Simulation summary

Q: What does DFT-PBEsol give for a CoCuLuP2(100) slab (space group I-4m2, No. 119) (film thickness 7.5 Å)?
A: The N(E) within ~0.2 eV of EF is 0.533 states/eV per atom.

Q: What does MACE-MPA-0 (machine-learned potential) give for a CoGaNiTi(110) slab (space group F-43m, No. 216) (film thickness 6.1 Å)?
A: The specific surface energy is 1.73 J m⁻².

Task: estimate the rMS-RPBEl result for a neutral Ta vacancy in TaWMo2N4 (space group P-3m1) (32-atom cell).
Answer: N(E) within ~0.4 eV of EF 0.369 states/eV per atom

Q: What does DFT (LDA) give for Ag5Ca2Zn2 (space group P4/mmm, No. 123)?
A: The N(E) within ~0.4 eV of EF is 0.392 states/eV per atom.

Task: estimate the DFT-r2SCAN result for a BaF4H2O2Te(100) slab (space group Pmn2_1, No. 31) (film thickness 4.1 Å).
Answer: E_vac − E_VBM 7.07 eV

Q: What does HSEsol give for neutral antisite As on the Se sublattice (AsSe) in a sheet of AsClSe (36-atom host supercell)?
A: The computed largest Eg near the Fermi energy is 1.726 eV and the largest on-site spin moment is 0.100 μB.

Q: What does BEEF-vdW give for a neutral Hf interstitial in HfCuGeSi (space group P4/nmm) (32-atom cell)?
A: The N(E) within ~0.4 eV of EF is 0.269 states/eV per atom.

Q: What does DFT-PBEsol give for the (110) facet of CdPo (cadmium polonide) (space group F-43m, No. 216) (film thickness 14.2 Å)?
A: The E_vac − E_VBM is 4.81 eV.

Task: estimate the DFT-r2SCAN result for CsScHgF6 (space group P312).
Answer: formation enthalpy -3.10 eV atom⁻¹

Task: estimate the DFT-HSE06 result for TaNbPd6 (space group P-6m2).
Answer: V/N 15.2 A^3/atom

Task: estimate the DFT-PBEsol result for TaRuCoZn (space group F-43m) (remark: without LO-TO splitting).
Answer: highest phonon wavenumber at q = 0 (without LO–TO splitting) 237 cm-1

Q: What does BEEF-vdW give for the neutral Sc vacancy (VSc) (13-fold site) in Ge2Sc3 (space group R-3, No. 148) (30-atom host supercell, Sc-rich regime) (remark: doubtful: it includes the strain energy of another functional's geometry)?
A: The ΔEf is 2.38 eV.

Task: estimate the rSCAN result for an ordered Sn0.5Ge0.5(001) slab (space group Pmma, No. 51) (film thickness: 18.5 Å, termination: H).
Answer: vacuum work function 4.62 eV

Q: What does r2SCAN+rVV10 give for an AlCuNbNi(110) slab (space group F-43m, No. 216) (film thickness 10.6 Å)?
A: The specific surface energy is 2.21 J m⁻².

Q: What does DFT-r2SCAN give for a (110)-oriented slab of Bi2InY (~9 Å thick, outermost Y replaced by Lu)?
A: The vacuum work function is 3.88 eV.

Task: estimate the DFT-r2SCAN result for Cd3S2Te4Zn3 (space group Pm, No. 6).
Answer: computed electronic band gap 0.69 eV